the reaction SiH2F* → SiHF* + H* on Si/Ti-terminated C54-TiSi2(131) (axes a < b < c) was studied in rev-vdW-DF2, where its Si-H distance in the transition state (breaking bond) equals 3.21 Å, its magnitude of the transition state's imaginary frequency (rigid slab) equals 370 cm-1, its net Bader charge on the adsorbate in the transition state equals -1.00 e and its zero-point correction to the forward barrier equals -0.08 eV. SiH₂I₂* dissociation to SiHI₂* + H* over the hexagonal MoSi₂(101̄1) surface with Si termination was studied in rev-vdW-DF2 (remark: the saddle is mainly another motion than the bond's breaking; further bonds break past the saddle), where its Si-H distance in the transition state (breaking bond) equals 1.52 Å, its magnitude of the transition state's imaginary frequency (rigid slab) equals 14 cm-1, its net Bader charge on the adsorbate in the transition state equals -0.02 e and its zero-point correction to the forward barrier equals -0.04 eV. H atom transfer from adsorbed SiH₃F to the Si-terminated NbSi₂(101̄2) surface, leaving SiH₂F* was studied in rev-vdW-DF2, where its Si-H distance in the transition state (breaking bond) equals 1.99 Å, its magnitude of the transition state's imaginary frequency (rigid slab) equals 531 cm-1, its net Bader charge on the adsorbate in the transition state equals -0.65 e and its zero-point correction to the forward barrier equals -0.06 eV. Within rev-vdW-DF2, the dissociation of adsorbed SiH₂ into adsorbed SiH and H on the Ni/Si-terminated NiSi(111) surface (remark: the saddle has no imaginary mode on a rigid slab; the surface itself rearranges) is found to have a Si-H distance in the transition state (breaking bond) of 1.81 Å, a net Bader charge on the adsorbate in the transition state of -0.29 e and a zero-point correction to the forward barrier of -0.04 eV. the surface reaction SiH₂Br₂_ads → SiHBr₂_ads + H_ads on single-crystal Mo(111) was studied in rev-vdW-DF2 (remark: it probably has a faster way to split; the saddle is mainly another motion than the bond's breaking; further bonds break past the saddle), where its Si-H distance in the transition state (breaking bond) equals 1.52 Å, its magnitude of the transition state's imaginary frequency (rigid slab) equals 125 cm-1, its net Bader charge on the adsorbate in the transition state equals -0.17 e and its zero-point correction to the forward barrier equals -0.02 eV.